Simulation summary

Formula & Space group & Theory & Remark & Formation energy referenced to the Pmm2 phases of Sn$_3$ZnO$_4$ and Ge$_3$ZnO$_4$ [meV atom⁻¹] \\
\hline
Sn2GeZnO4 & Pm & rev-vdW-DF2 & doubtful: it includes the strain energy of another functional's geometry & 5.220 \\